First-principles data

beta-MgPd3 (Pm-3m), (110) top surface, current along [001], single crystal with fully diffuse surfaces | r2SCAN + a Boltzmann size-effect model (remark: not checked against measurements; its bulk resistivity comes from a calculation that missed its lab check) | thin-film resistivity at 295 K and 5 nm thickness 18.7 μΩ cm | thin-film resistivity at 295 K and 10 nm thickness 13.8 μΩ cm | thin-film resistivity at 295 K and 20 nm thickness 11.0 μΩ cm